{"compound": "Hf5Ir3", "space_group": "P6_3/mcm", "system": "titanium-for-hafnium substitution (Ti(Hf)) (8-fold site), 1/20 substitution", "method": "DFT (r2SCAN)", "substitution energy [eV]": -0.20}